DFT results

| compound | system | functional | reacting Ru-S distance at the transition state [Å] | reacting Ru-C distance at the transition state [Å] |
|---|---|---|---|---|
| TiC (100), bare | reaction [C4H9S]* + Ru(tmm)(CO)3 → [C4H9S]Ru(tmm)(CO)2* + CO (Ru(tmm)(CO)3 = tricarbonyl(trimethylenemethane)ruthenium) at a full inhibitor layer of butanethiol (bound by BuSH → C4H9S* + H*; 2.5 per nm²), less one molecule per cell,, 1.21 nm² cell | r2SCAN+rVV10 | 3.29 | 3.04 |